Calculated properties

Task: estimate the a learned potential, on a structure that the potential relaxed and DFT didn't result for ScMg6In3B8 (P-6m2).
Answer: volume by a learned potential, on a structure that it relaxed and DFT didn't 13.67 Å³ per atom, formation energy by a learned potential, on a structure that it relaxed and DFT didn't -0.245 eV per atom and energy above rivals by a learned potential, on a structure that it relaxed and DFT didn't 25 meV per atom